Computed values

At the GGA-PBEsol level, the band of the C-C stretch of CH2 bonded to two C (mixed with the bend of CH bonded to two C and Ir; 2 modes per cell) at the reacting site after the step O-H* + Ir(MeCp)(chd) → O-Ir(chd)* + MeCpH (chd = 1,3-cyclohexadiene) on (101)-oriented alpha-cristobalite SiO<sub>2</sub> with 4.9 Q3 Si-OH surface sites per nm² (slab model with a cell area of 1.6 nm²) (remark: the product may have lower forms) shows a bond length averaged over the stretching bonds of 1.516 Å.